Q: What does DFT (r2SCAN) give for hexagonal Al3NiCa3Ge2 (P-62m)?
A: The cell volume per atom is 20 Å3/atom.

Task: estimate the DFT (r2SCAN) result for Pd9Cu2Ag (P4/mmm).
Answer: net magnetic moment μ 0.1 μB per atom

Task: estimate the r2SCAN + SOC result for cubic GaZnNiMn (F-43m).
Answer: spin-only magnetisation 0.93 T

Task: estimate the r2SCAN + SOC result for monoclinic C17H13N3OS (P2_1/m).
Answer: valence-band spin splitting 0.00 meV, linear spin-splitting coefficient for holes 0.00 eV Å, spin splitting of the conduction band 0.00 meV and conduction-band spin-splitting constant α 0.00 eV Å